{"formula": "Y2ZnGa", "sg": "#38", "xc": "PET-MAD-S 1.6 (machine-learned potential)", "remark": "without LO-TO splitting", "highest optical phonon frequency at Γ [cm-1]": 188}
{"formula": "W2RuAl", "sg": "#65", "xc": "HISS", "remark": "doubtful", "mean magnitude of the group velocity on the Fermi surface [10⁵ m/s]": 4.761}